DFT results

In4HgS3 (space group P2/c)
functional: DFT-PBEsol
ΔEf: -0.35 eV/atom

InGaPSb (space group P3m1)
functional: DFT-PBEsol
ΔEf: -0.16 eV/atom

MoSnS4 (space group Pmmn)
functional: r²SCAN+D3(BJ)
ΔEf: -0.46 eV/atom

SbPTe (space group P4/nmm)
functional: rev-vdW-DF2
remark: doubtful: it includes the strain energy of another functional's geometry
ΔEf: 0.25 eV/atom

Lu2MnIr4As3 (space group P-4m2)
functional: DFT-PBEsol
remark: not the ground state
ΔEf: -0.60 eV/atom

Sn3SeTe2 (space group P-3m1)
functional: vdW-DF3-opt2
ΔEf: -0.36 eV/atom

Re5Ga (space group Cmmm)
functional: AM05
ΔEf: 0.17 eV/atom

Sc2Ti2BiSb (space group I4mm)
functional: DFT (LDA)
ΔEf: -0.62 eV/atom

Fe2S3N (space group C2/m), 50% unlike-species pairs, C2/m ordering
functional: r²SCAN+rVV10
ΔEf: -0.26 eV/atom

LiIn2BiSe2 (space group I-4m2)
functional: DFT (LDA)
remark: doubtful: it includes the strain energy of another functional's geometry
ΔEf: -0.48 eV/atom

GdNaS2 (space group R-3m)
functional: MS1
remark: doubtful: it includes the strain energy of another functional's geometry
ΔEf: -1.95 eV/atom

Zr4TiVN6 (space group Amm2)
functional: PET-OMat-S (machine-learned potential)
ΔEf: -1.56 eV/atom